First-principles data

formula	space group	case	method	remark	result
half-Heusler ErNiSb	F-43m	-	r2SCAN meta-GGA	-	density of states within about 0.2 eV of the Fermi level 2.064 states/eV per atom; mean Fermi velocity 0.188 10⁵ m/s; spin polarisation near the Fermi level -98.93 %; largest spin moment on one atom 2.884 μB
Li3Ag	I4/mmm	-	GGA-PBEsol	-	bulk modulus 29 GPa
MoSSe	P-6m2	-2.4% [1-100] uniaxial strain	SCAN	-	theoretical smallest direct gap 1.012 eV
SnSi6C7	R3m	-	GFN1-xTB (tight binding)	-	mean electron effective mass 0.77 electron masses
rock salt lanthanum monosulfide	-	under biaxial strain of +2% in the (001) plane	GGA-PBE	-	density of states within about 0.2 eV of the Fermi level 0.619 states/eV per atom; mean Fermi velocity 6.461 10⁵ m/s; energy relative to the unstrained cell 12.25 meV/atom; mean in-plane stress, positive in tension 3.717 GPa
Al2Cu	P4/mmm	-	GGA-PBE	doubtful: it includes the strain energy of another functional's geometry	energy relative to the C2/m structure 42.94 meV/atom
MgZnSe2	P3m1	+1.6% biaxial strain in the (0001) plane	GW (G₀W₀@PBEsol)	-	theoretical smallest direct gap 2.671 eV
CaCeFe2O6	R32	at p = 8 GPa	GGA-PBEsol	-	volume 10.2 Å³ per atom